WC run on Rb4AuBr3 (space group #65) (remark: doubtful) finished: directionally averaged hole effective mass (harmonic mean) = 3.819 m_0
PBEsol+D3(BJ) run on Rb2SrCdCl6 (space group #225) finished: directionally averaged hole effective mass (harmonic mean) = 0.876 m_0, arithmetic mean of the Voigt and Reuss shear moduli = 6.70 GPa, Young's modulus (Voigt–Reuss–Hill average) = 18.74 GPa, elastic constant C11 = 65.08 GPa, elastic constant C12 = 14.03 GPa
mBJ run on Ga3AlSbAs3 (space group #38) finished: directionally averaged hole effective mass (harmonic mean) = 0.197 m_0
PBEsol run on YSc2Cu3O6 (space group #12) (remark: doubtful: it relaxed to a cell whose proportions differ from the given one's by over 8%) finished: directionally averaged hole effective mass (harmonic mean) = 3.106 m_0, arithmetic mean of the Voigt and Reuss shear moduli = 42.83 GPa, Young's modulus (Voigt–Reuss–Hill average) = 116.7 GPa, maximum zone-centre vibrational frequency of the computational cell = 688.2 cm^-1, formation energy referenced to the R-3m phases of ScCuO2 and YCuO2 = 11.46 meV per atom, νH = 0.362
mBJ run on AgAsO3 (space group #12) (remark: doubtful) finished: directionally averaged hole effective mass (harmonic mean) = 1.517 m_0
MS-PBEl run on RaNaSF (space group #129) finished: directionally averaged hole effective mass (harmonic mean) = 1.244 m_0
r2SCAN run on Mg4Ga2AsPN8 (space group #6) (remark: doubtful) finished: directionally averaged hole effective mass (harmonic mean) = 1.728 m_0
r2SCAN run on AcBr2I (space group #63) finished: directionally averaged hole effective mass (harmonic mean) = 0.866 m_0, arithmetic mean of the Voigt and Reuss shear moduli = 14.46 GPa, Young's modulus (Voigt–Reuss–Hill average) = 37.09 GPa, νH = 0.283, longitudinal wave speed cL in a polycrystal = 2.795 km s⁻¹
PBEsol run on CaPdO3 (space group #186) finished: directionally averaged hole effective mass (harmonic mean) = 1.997 m_0
PBEsol run on Sr2LaBiO6 (space group #148) finished: directionally averaged hole effective mass (harmonic mean) = 1.745 m_0, arithmetic mean of the Voigt and Reuss shear moduli = 48.91 GPa, Young's modulus (Voigt–Reuss–Hill average) = 127.3 GPa, elastic constant C11 = 201.1 GPa, elastic constant C12 = 94.43 GPa
LDA run on Ba3S2Se (space group #164) finished: directionally averaged hole effective mass (harmonic mean) = 0.507 m_0, arithmetic mean of the Voigt and Reuss shear moduli = 26.36 GPa, Young's modulus (Voigt–Reuss–Hill average) = 66.97 GPa, elastic constant C11 = 81.75 GPa, elastic constant C12 = 27.00 GPa
MS0 run on CsKNa2Se2 (space group #99) finished: directionally averaged hole effective mass (harmonic mean) = 1.368 m_0
r2SCAN run on Rb2HgSe (space group Fm-3m) finished: directionally averaged hole effective mass (harmonic mean) = 0.821 m_0
AM05 run on CsRbHgO2 (space group #107) finished: directionally averaged hole effective mass (harmonic mean) = 1.671 m_0
WC run on RbAu3S2 (space group #164) finished: directionally averaged hole effective mass (harmonic mean) = 0.540 m_0
r2SCAN run on K2Mg2SbP (space group P4mm), 1 + 1 superlattice (remark: doubtful) finished: directionally averaged hole effective mass (harmonic mean) = 0.602 m_0